Calculations on a (001)-oriented HgTl2SiTe4 surface (space group I-42m, no. 121) (7.0 Å slab) with GGA-PBEsol yield an average nearest-neighbor distance of 2.771 Å, an extent of the slab's atomic coordinates along the surface normal of 5.845 Å and a minimum nearest-neighbour distance of 2.498 Å. With BEEF-vdW, we obtain for TlInCl6 (thallium indium chloride) (space group C2, no. 5) a conduction-band effective mass of 0.89 m_e. Calculations on the (11-20) surface of MnNiF6 (manganese nickel fluoride) (space group R-3, no. 148) (12.4 Å slab) with r²SCAN+rVV10 yield an electron affinity (EA) of 8.17 eV. With optB88-vdW, we obtain for a neutral Pt vacancy (site 4 of 4) in Pt4S3Te5 (space group P3m1) (36-atom cell, from the pure elements) (remark: doubtful: it includes the strain energy of another functional's geometry) an energy of formation of 3.17 eV. Calculations on Cu substituting for Ag in AgInSe2 (space group R-3m) (1 in 7) with vdW-DF yield an average DOS within approximately ±0.4 eV of the Fermi level of 0.369 states/eV per atom. Calculations on the (100) surface of MgSn2Sb2 (magnesium tin antimonide) (space group Cmc21, no. 36) (7.1 Å slab) with GGA-PBEsol yield an average DOS within approximately ±0.2 eV of the Fermi level of 0.314 states/eV per atom. Calculations on neutral interstitial yttrium (Y_{i}) in Y-Sc compound Y5Sc3 (space group P4mm, no. 99) (Y-rich environment, 32 atoms per supercell) with r²SCAN+rVV10+SOC (remark: doubtful: it includes the strain energy of another functional's geometry) yield an energy of formation of 1.18 eV. With r²SCAN, we obtain for Ba2LuWO6 (space group Fm-3m) an a-axis length of 8.324 Å, a volumetric mass density of 8.401 g/cc, an average nearest-neighbor distance of 2.185 Å and a minimum nearest-neighbour distance of 1.967 Å. With mBEEF, we obtain for a substitutional arsenic impurity at the phosphorus site (As_{P}) (next to 2 Hf and 4 Zr) in ordered Hf0.25Zr0.75P (space group Pm-3m, no. 221) (substitution level 1/16) an average DOS within approximately ±0.4 eV of the Fermi level of 0.441 states/eV per atom. Calculations on a neutral silver monovacancy (V_{Ag}) in CsMgAgSe2 (cesium magnesium silver selenide) (space group C2/m, no. 12) (30-atom supercell) with MGGAC yield a cell spin magnetic moment of 1.002 Bohr magnetons and a largest local magnetic moment (spin contribution) of 0.283 Bohr magnetons. With HSE, we obtain for ordered Zn0.5Cd0.5S (space group Pm, no. 6) a mean interatomic distance between cadmium and its 4 nearest neighbouring atoms of 2.537 Å and a mean interatomic distance between zinc and its 4 nearest neighbouring atoms of 2.365 Å. With GGA-PBEsol, we obtain for the (110) surface of Ti-Pt compound TiPt (space group P4/mmm, no. 123) (5.9 Å slab) a surface energy per unit area of 2.40 J m⁻². With mBEEF, we obtain for a neutral nickel monovacancy (V_{Ni}) (site 3 of 4) in La-Y-Ni compound LaY3Ni8 (space group Cm, no. 8) (pure-element reservoirs, 36-atom supercell) (remark: doubtful: it includes the strain energy of another functional's geometry) an energy of formation of 1.92 eV. With r²SCAN+D3(BJ), we obtain for a neutral tellurium monovacancy (V_{Te}) in Pd5Ag2Te (palladium silver telluride) (space group I4mm, no. 107) (pure-element reservoirs, 32-atom supercell) an energy of formation of 2.88 eV. With r²SCAN, we obtain for a neutral Sn interstitial in Sn12GeSiO16 (space group P3m1) (30-atom cell) a maximum change in position of a host atom of 0.066 Å. With r²SCAN, we obtain for a substitutional gallium impurity at the zinc site (Ga_{Zn}) in AlZnPS (space group R3m, no. 160) (substitution level 1/16) (remark: doubtful: the k-mesh, or the interpolation on it, may be too coarse) a mean dopant-site bond length (CN = 4) of 2.356 Å. With r²SCAN, we obtain for BaRuP (barium ruthenium phosphide) (space group P4/nmm, no. 129) a calculated bandgap of 0.00 eV. Calculations on a substitutional chromium impurity at the zirconium site (Cr_{Zr}) in ZrNi2Si2 (zirconium nickel silicide) (space group I4/mmm, no. 139) (substitution level 1/5) with PET-OMat-S (machine-learned potential) yield a substitution energy E_sub of 3.34 eV. With r²SCAN, we obtain for a substitutional lead impurity at the gallium site (Pb_{Ga}) (site 2 of 3) in ordered In0.125Ga0.375Al0.5P (space group P1, no. 1) (substitution level 1/6) an a-axis length of 3.943 Å, a b-axis lattice constant of 8.799 Å, a unit-cell edge length c of 10.42 Å, a mean dopant-site bond length (CN = 4) of 2.663 Å and a relative change in mean atomic volume of 2.699 %. With GGA-PBEsol, we obtain for the Sc-Ni-In compound Sc2NiIn (space group P4/mmm, no. 123) a compression modulus of 92 GPa. With r²SCAN+SOC, we obtain for the Ti-Nb compound TiNb (space group P4/mmm, no. 123) a formation enthalpy of 0.09 eV/atom. Calculations on HfTiZr2S8 (space group C2) with rev-vdW-DF2 yield a photon energy at which the absorption coefficient reaches 10 μm⁻¹ of 1.342 eV, a R(589 nm) of 45.63 %, a refractive index at 589 nm of 3.512, an extinction coefficient k at 589 nm of 2.341, a refractive index at 193 nm of 1.791 and an extinction coefficient k at 193 nm of 2.026. With HISS+SOC, we obtain for a (110)-oriented Bi2OSF2 surface (space group Pmc21, no. 26) (6.9 Å slab) (remark: doubtful: it includes the strain energy of another functional's geometry) a surface energy per unit area of 0.26 J m⁻². With SOGGA, we obtain for a substitutional germanium impurity at the cobalt site (Ge_{Co}) in Co3N (tricobalt nitride) (space group P6322, no. 182) (substitution level 1/18) (remark: doubtful: it includes the strain energy of another functional's geometry) a substitution energy E_sub of 1.19 eV.